Calculated properties

RPBE ΔSCF on r²SCAN+rVV10 geometries predicts that a surface Ru atom (bonded to 9 Ru, and to Cl of the adsorbate; 1.2 Å below the adsorbate-free surface's top heavy atom) beside intact adsorbed GeCl4 on O-precovered Ru(0001) (0.25 ML, hcp sites, 2×2) (coverage 0.99 per nm²) (remark: its lab check passed, but had no case like this; at best metastable, as a reacted form is lower) has a Ru 3d5/2 binding energy (referenced to the Fermi level, calibrated to one measured line) of 279.63 eV and a Ru 3d5/2 CLS relative to the substrate component of -0.37 eV.
r²SCAN ΔSCF predicts that a Ga atom (neighbours O at 1.81, 1.83, 1.90 and 1.98 Å; nearest metal Ga at 3.16 Å; 3.32 Å from the defect) at an O vacancy (charge +2; the missing O was bonded to 3 Ga; nearest metals Ga at 1.8 Å, Ga at 2.4 Å, Ga at 2.6 Å, Ga at 2.9 Å and Ga at 3.3 Å) in amorphous GaZnO_x (Ga/Zn = 5/1) (remark: not checked against measurements; a learned potential made the glass; includes a lasting rearrangement of the glass; without the cell's charged background, about 0.2 eV higher per unit of positive charge) has a XPS chemical shift ΔEb of the Ga 2p level relative to its mean in the defect-free film of 0.42 eV.
optB88-vdW//rev-vdW-DF2 gives atomic Al adsorbed on Al/Cu-terminated η2-CuAl(001) (axes b < c < a) (remark: the same calculation in rev-vdW-DF2 missed its lab check) a formation energy relative to Al(s) of 0.03 eV.
binary-encounter-Bethe (BEB) theory on G0W0 levels//ωB97X-D3(BJ) predicts that gaseous ScEtCl2 (name: dichloro(ethyl)scandium) (remark: not checked against measurements) has a k_ion (Maxwellian electrons, kBT = 2 eV) of 4.1e-16 m³/s, a k_ion (Maxwellian electrons, kBT = 3 eV) of 3.6e-15 m³/s, a k_ion (Maxwellian electrons, kBT = 5 eV) of 2.4e-14 m³/s and a k_ion (Maxwellian electrons, kBT = 10 eV) of 1.2e-13 m³/s.
r²SCAN with half a core hole predicts that an O atom (neighbours Zn at 1.92 Å (which has 4 O), In at 2.07 Å (5 O), In at 2.10 Å (6 O), In at 2.42 Å (6 O); 1.86 Å from the defect) at an O vacancy (charge +2; the missing O was bonded to 3 In and 1 Zn; nearest metals Zn at 1.9 Å, In at 2.3 Å, In at 2.6 Å, In at 2.7 Å and In at 3.2 Å) in amorphous In-Zn oxide (In:Zn = 2:1) (1 eV broadening, energy scale calibrated to ZnO's measured peak) (remark: not checked against measurements; a learned potential made the glass) has an O K-edge XAS peak cross-section (1st of 3 peaks) of 1.28 Mb, an O K-edge XAS intensity at the top of peak 2 of 3 (as a cross section) of 0.79 Mb and an O K-edge absorption cross section at the 3rd of 3 peaks of 0.50 Mb.
PBEsol gives the band of the Si-N stretch of NH bonded to Hf and Si (mixed with the rock of NH2 bonded to Si; one mode per cell) at the reacting site after the step N-H* + HfCp(NMe2)3 → N-Hf(C5H5)(NMe2)2* + HNMe2 on β-Si3N4(0001) with 6.0 NH2 and 6.0 NH per nm² (1.5 nm² cell) (remark: such values missed their lab check in r2SCAN+rVV10; the product may have lower forms) a harmonic frequency of 877 1/cm.
r²SCAN+rVV10//rev-vdW-DF2 gives CH3Cl on the Mo/Si-terminated (110) surface of tetragonal MoSi2 (remark: the same calculation in rev-vdW-DF2 missed its lab check on binding energies) a ΔG of adsorption at 200 °C and a pressure of 10 Pa, harmonic adsorbate model of 0.33 eV, a ΔG of adsorption at 300 °C and a pressure of 10 Pa, harmonic adsorbate model of 0.54 eV and a ΔG of adsorption at 400 °C and a pressure of 10 Pa, harmonic adsorbate model of 0.76 eV.
PBEsol predicts that the band of the antisymmetric Al-O stretch of O bonded to three Al and Hf (mixed with the Al-O stretch of O bonded to three Al and Hf; Hf-O stretch of O bonded to three Al and Hf; the lower in wavenumber of 2 such; one mode per cell) at the reacting site before the step HfCl3* → HfCl2* + Cl* (earlier: HfCl4 dissociates at its bond to Cl) on pristine α-Al2O3(0001) (1.4 nm² cell) (remark: other bonds also changed, which the equation doesn't show) has an average length of the bonds undergoing the stretching vibration of 1.831 angstrom.